First-principles data

| Crystal | System | Functional | Remark | Segregation energy from the same sort of site in bulk RuAl (negative if bound) at the most stable site [eV] |
|---|---|---|---|---|
| nickel replacing ruthenium at a Σ5 (310)[001] symmetrical tilt boundary in CsCl-structured RuAl | 1.18 at/nm² of solute | RPBE | not checked against measurements; the solute's site lies off the boundary plane | 0.15 |